Simulation summary

[HSE06] (101)-oriented Mo1 Ta6 surface (I4/mmm), 9.6 Å film: DOS within ~0.2 eV of EF = 0.662 states/eV per atom
[EV93] (0001)-oriented Ag1 Pt2 Sc4 surface (R-3m), 7.4 Å film: DOS within ~0.2 eV of EF = 0.688 states/eV per atom
[vdW-DF3-opt1] La2ZnSi (P21/m): DOS within ~0.2 eV of EF = 0.915 states/eV per atom
[HSE06] (11-20)-oriented Mo6 Ta2 Ti1 surface (P-31m), 7.7 Å film: DOS within ~0.2 eV of EF = 0.674 states/eV per atom
[PBEsol] Hf8Sn (I4/mmm): DOS within ~0.2 eV of EF = 1.007 states/eV per atom
[HSE06] (110)-oriented Al1 Ta5 W4 surface (P4/mmm), 4.6 Å film: DOS within ~0.2 eV of EF = 0.908 states/eV per atom
[HSE06] (101)-oriented As1 F1 La1 Rh1 surface (P4/nmm), 10.9 Å film (remark: doubtful: the average over energy may be far from the value at the Fermi level itself, and can even change the other way): DOS within ~0.2 eV of EF = 0.195 states/eV per atom
[r2SCAN+rVV10] CrNi5 (P4/mmm): DOS within ~0.2 eV of EF = 1.135 states/eV per atom, spin polarization around the Fermi energy = -38.58 %, maximum spin magnetic moment on a single atom = 0.811 Bohr magnetons
[PBEsol] Pt1 Sr1 Zn1 (P-6m2): DOS within ~0.2 eV of EF = 0.356 states/eV per atom, mean Fermi velocity ⟨vF⟩ = 7.086 10⁵ m/s, Hill-averaged shear modulus GH = 24.15 GPa, Young's modulus (Voigt–Reuss–Hill average) = 64.56 GPa, C11 = 124.2 GPa, C12 = 83.88 GPa
[HSE06] Pd4 Sc1 Sn2 Y1 (R-3m): DOS within ~0.2 eV of EF = 0.367 states/eV per atom
[optB88-vdW] Mo2 Nb3 W1, (010) thin film, about 8 Å thick ({100} on the underlying tetragonal axes): DOS within ~0.2 eV of EF = 1.008 states/eV per atom
[MS-B86bl] USiSe (I4/mmm), (100) surface, 7.7 Å film: DOS within ~0.2 eV of EF = 1.276 states/eV per atom, spin polarization around the Fermi energy = 82.29 %, maximum spin magnetic moment on a single atom = 2.290 Bohr magnetons
[BEEF-vdW] Ni4 Pd1 Sc5 (P4/mmm): DOS within ~0.2 eV of EF = 0.688 states/eV per atom
[optB88-vdW] (10-10)-oriented Cu2 Rh1 Sc3 surface (P-3m1), 11.8 Å film: DOS within ~0.2 eV of EF = 0.774 states/eV per atom
[HSE12s] (101)-oriented B1 Ir4 Mg2 Sc2 surface (I4/mmm), 14.0 Å film: DOS within ~0.2 eV of EF = 0.193 states/eV per atom
[OFR2] Ta1 W6 (R-3): DOS within ~0.2 eV of EF = 0.373 states/eV per atom
[r2SCAN] Ca1 O4 Y1 (Cm): DOS within ~0.2 eV of EF = 0.879 states/eV per atom
[LDA] (001)-oriented Ge1 La3 S2 surface (Immm), 12.5 Å film: DOS within ~0.2 eV of EF = 0.373 states/eV per atom
[HSE06] (001)-oriented Nb2 Ta1 W8 surface (C2/m), 6.9 Å film: DOS within ~0.2 eV of EF = 0.683 states/eV per atom
[BEEF-vdW] Cl6 Hg1 Ir1 (C2), ultrathin sheet, 2 layers (remark: doubtful: the average over energy may be far from the value at the Fermi level itself, and can even change the other way): DOS within ~0.2 eV of EF = 0.738 states/eV per atom
[LDA] Mg8In3 (C2/m), (100) surface, 4.8 Å film (remark: doubtful): DOS within ~0.2 eV of EF = 0.456 states/eV per atom
[HSEsol] Sc4SiSe3 (I4/mmm): DOS within ~0.2 eV of EF = 0.325 states/eV per atom
[PBEsol] (110)-oriented Rh1 V2 W1 surface (P4/mmm), 4.3 Å film: DOS within ~0.2 eV of EF = 1.052 states/eV per atom
[MS-PBEl] MoIr2Al (P4/mmm), (110) surface, 4.0 Å film: DOS within ~0.2 eV of EF = 0.920 states/eV per atom
[BEEF-vdW] Au4Cu2Zn3 (C2/m), (001) surface, 11.8 Å film (remark: doubtful: the k-mesh, or the interpolation on it, may be too coarse): DOS within ~0.2 eV of EF = 0.260 states/eV per atom
[optPBE-vdW] InGa2B2Sb5 (R3m), (11-20) surface, 6.1 Å film: DOS within ~0.2 eV of EF = 0.166 states/eV per atom
[PBEsol] In1 Y2 Zn1 (Fm-3m): DOS within ~0.2 eV of EF = 0.735 states/eV per atom, mean Fermi velocity ⟨vF⟩ = 3.113 10⁵ m/s
[HSE06] (101)-oriented S1 Si1 Y2 surface (I41/amd), 10.1 Å film: DOS within ~0.2 eV of EF = 0.160 states/eV per atom
[r2SCAN+rVV10] (001)-oriented Hf1 Si1 Ta1 surface (I4/mmm), 7.2 Å film: DOS within ~0.2 eV of EF = 0.551 states/eV per atom
[HSE06] (100)-oriented Au1 In3 surface (Pmmn), 10.4 Å film: DOS within ~0.2 eV of EF = 0.370 states/eV per atom
[r2SCAN+D3(BJ)] RhPdAs (P-62m): DOS within ~0.2 eV of EF = 0.258 states/eV per atom
[LDA] (0001)-oriented Ni6 Sc2 Si1 surface (P-3m1), 21.2 Å film: DOS within ~0.2 eV of EF = 0.511 states/eV per atom